First-principles data

According to PET-MAD (a learned potential, grain ang: 16, relaxed ang: 10), a (10-14) grain boundary in Ru, second form, with S in hole 3 has a segregation energy per defect of -1.79 eV and an excess volume of 0.549 Å.